First-principles data

AlB3N3As (space group P3m1) by PBE+D3(BJ) => formation energy -0.08 eV atom⁻¹
lutetium scandium silicide Lu2Sc2Si3 (space group P-6m2, No. 187) by PBE (remark: doubtful: the cell isn't fully relaxed) => formation energy -0.35 eV atom⁻¹
Ge3N4 (space group I-43d) by PET-OMAD-S (machine-learned potential) => formation energy -0.15 eV atom⁻¹; vs experiment: Ge3N4 (phase not stated): formation enthalpy = -63 kJ/mol
strontium scandium titanium oxide SrSc2TiO6 (space group R32, No. 155) by SevenNet-l3i5 (machine-learned potential) => formation energy -3.08 eV atom⁻¹
InGaS2 (space group P3m1) by r2SCAN+D3(BJ) => formation energy -0.75 eV atom⁻¹
cadmium zinc scandium oxide CdZnSc4O8 (space group F-43m, No. 216) by SevenNet-l3i5 (machine-learned potential) => formation energy -2.87 eV atom⁻¹
ordered Sn0.25Ge0.75Se (space group Cm, No. 8) by PET-OMAD-S (machine-learned potential) => formation energy -0.29 eV atom⁻¹
high-temperature barium germanate by MACE-MPA-0 (machine-learned potential) => formation energy -2.44 eV atom⁻¹
Ti4Ta3VC8 (space group C2/m) by rVV10 (remark: doubtful: it includes the strain energy of another functional's geometry) => formation energy -0.73 eV atom⁻¹
mercury magnesium sulfide HgMg2S3 (space group P63mc, No. 186) by PBE+D3 => formation energy -1.23 eV atom⁻¹
Fe7Pt8Co (space group Cmmm) by PBEsol => formation energy -0.19 eV atom⁻¹
strontium calcium tantalum oxide SrCaTa2O6 (space group I-42m, No. 121) by PBE => formation energy -2.80 eV atom⁻¹
strontium hafnium ruthenium oxide Sr2HfRuO6 (space group I4/m, No. 87) by AM05 => formation energy -2.69 eV atom⁻¹
ordered In0.5Ga0.5As (space group P3m1, No. 156) by r2SCAN => formation energy -0.39 eV atom⁻¹
Cd2K4CS2 (space group P4/mmm, No. 123) by r2SCAN => formation energy -0.10 eV atom⁻¹
gallium nitride Ga4N (space group P-43m, No. 215) by PBE (remark: doubtful: it includes the strain energy of another functional's geometry) => formation energy 0.28 eV atom⁻¹
ScB3N4 (space group Imm2, No. 44) by PET-OMAD-S (machine-learned potential) (remark: doubtful: it includes the strain energy of another functional's geometry) => formation energy -0.53 eV atom⁻¹
thulium nickel silicide Tm3NiSi3 (space group C2/m, No. 12) by PBE => formation energy -0.83 eV atom⁻¹
Pt2NbSe4Te2 (space group C2/m, No. 12) by rSCAN (remark: doubtful: it includes the strain energy of another functional's geometry) => formation energy -0.37 eV atom⁻¹
GaIn3NSb3 (space group Amm2, No. 38) by PBEsol => formation energy 0.09 eV atom⁻¹
SnGeSi2O8 (space group Imm2, No. 44) by MS2 (remark: doubtful: it includes the strain energy of another functional's geometry) => formation energy -2.09 eV atom⁻¹
ordered Ge0.1Si0.9 (space group R3m, No. 160) by PBE => formation energy 0.01 eV atom⁻¹
intermetallic NiCu2Al3 (space group P4/mmm, No. 123) by PET-OMat-S (machine-learned potential) => formation energy -0.35 eV atom⁻¹
tantalum tungsten sulfide TaWS4 (space group P-6m2, No. 187) by SCAN (remark: doubtful: it includes the strain energy of another functional's geometry) => formation energy -1.01 eV atom⁻¹